Within HSE12s, Ag2CuIn4 (C2/m) is found to have an average DOS within approximately ±0.2 eV of the Fermi level of 0.333 states/eV per atom.